{"compound": "Ge3Si", "space_group": "P3m1", "method": "DFT (r2SCAN)", "volume [Å³/atom]": 22.0}
{"compound": "KAlSb4", "space_group": "Pnma", "system": "(001) surface", "method": "r²SCAN+rVV10", "remark": "may be polar", "surface energy [J/m2]": 0.57}